r2SCAN predicts that the (211) surface of Cu3(AsF6)F6 (Im-3m) (ending in half a plane of Cu over F) has a tensile surface stress averaged over directions of -0.1 N/m.

r2SCAN predicts that the (210) surface of erbium palladium phosphide (ErPdP) (Pnma) (P-terminated, with Er beneath) has a tensile surface stress averaged over directions of 1.2 N/m.

r2SCAN predicts that the (110) surface of Y-Co compound Y$_{3}$Co$_{2}$ (Pnnm) (Y-terminated, with Y beneath) has a tensile surface stress averaged over directions of 1.1 N/m.

r2SCAN gives the (110) surface of Ti6AuGa (Pm-3) (ending in half a plane of Ti over 2 Ti and AuGa) a tensile surface stress averaged over directions of 0.5 N/m.

r2SCAN predicts that the (100) surface of copper iridium oxide (CuIrO$_{4}$) (Cmmm) (O-terminated, with CuIrO$_{2}$ beneath) has a tensile surface stress averaged over directions of 0.2 N/m.

r2SCAN+rVV10 predicts that the (130) surface of rubidium lithium bromide (RbLiBr$_{2}$) (Cmcm) (Li-terminated, with Rb beneath) has a tensile surface stress averaged over directions of 0.0 N/m.

r2SCAN gives the (100) surface of RuPdAl2 (P4/mmm) (ending in half a plane of RuPd over 2 Al) a tensile surface stress averaged over directions of 1.5 N/m.

r2SCAN+rVV10 predicts that the C$_{18}$H$_{16}$CdN$_{14}$O$_{2}$ (01-1) surface (P-1) (H$_{2}$N-terminated, with HN beneath) has a tensile surface stress averaged over directions of 0.0 N/m.

r2SCAN+rVV10 predicts that the In$_{3}$SbS$_{6}$ (001) surface (P2$_{1}$/m) (S-terminated, with In, S and In beneath) has a tensile surface stress averaged over directions of 0.3 N/m.

r2SCAN predicts that the (110) surface of MgCu2 (Fd-3m) (ending in half a plane of Cu over MgCu) has a tensile surface stress averaged over directions of 0.8 N/m.

r2SCAN predicts that the (110) surface of Sr-Cu-Sn compound SrCu$_{9}$Sn$_{4}$ (I4/mcm) (terminated by a half-occupied layer of Sr, with Sn beneath) has a tensile surface stress averaged over directions of 0.5 N/m.

r2SCAN predicts that the MnP-type cobalt monophosphide (001) surface (P-terminated, with Co beneath) has a tensile surface stress averaged over directions of 2.4 N/m.

r2SCAN+rVV10 predicts that the (100) surface of magnesium mercury sulfide (MgHg$_{4}$S$_{5}$) (I-4m2) (MgHg$_{4}$S$_{5}$-terminated, with MgHg$_{4}$S$_{5}$ beneath) has a tensile surface stress averaged over directions of 0.2 N/m.

r2SCAN gives the (10-14) surface of hafnium zirconium nitride (HfZrN$_{2}$) (R-3m) (HfZrN$_{2}$-terminated, with HfZrN$_{2}$ beneath) a tensile surface stress averaged over directions of 4.0 N/m.

r2SCAN gives the (001) surface of Co-Pt compound Co$_{2}$Pt (C2/m) (terminated by a half-occupied layer of Co, with Pt beneath) a tensile surface stress averaged over directions of 2.3 N/m.

r2SCAN gives the (0001) surface of Rh-Al compound Rh$_{2}$Al$_{5}$ (P6$_{3}$/mmc) (terminated by a half-occupied layer of Al, with 3 Al beneath) a tensile surface stress averaged over directions of 0.1 N/m.

r2SCAN predicts that the dimolybdenum nitride (010) surface (Pmmn) (Mo$_{2}$N-terminated, with Mo$_{2}$N beneath) has a tensile surface stress averaged over directions of 4.4 N/m.

r2SCAN gives the Y$_{2}$NS (10-11) surface (R-3m) (terminated by a half-occupied layer of N, with Y beneath) a tensile surface stress averaged over directions of -1.1 N/m.

r2SCAN+rVV10 gives the copper(II) triflate (100) surface (P-1) (CS-terminated, with OF beneath) a tensile surface stress averaged over directions of 0.3 N/m.

r2SCAN predicts that the (101) surface of MnB4 (Pnnm) (ending in B over B and Mn) has a tensile surface stress averaged over directions of 1.0 N/m.

r2SCAN predicts that the L12 NbZn$_{3}$ (110) surface (terminated by a half-occupied layer of Zn, with NbZn beneath) has a tensile surface stress averaged over directions of 1.0 N/m.

r2SCAN predicts that the (100) surface of FeB-type YCu (Pnma) (ending in Y over Cu) has a tensile surface stress averaged over directions of 1.5 N/m.

r2SCAN predicts that the (001) surface of ErSF (P4/nmm) (ending in S over Er) (remark: 4f levels left out) has a tensile surface stress averaged over directions of 3.5 N/m.

r2SCAN predicts that the (0001) surface of bismuth iron iridium oxide (BiFeIrO$_{6}$) (P-31c) (terminated by a half-occupied layer of Fe, with 3 O beneath) has a tensile surface stress averaged over directions of -3.6 N/m.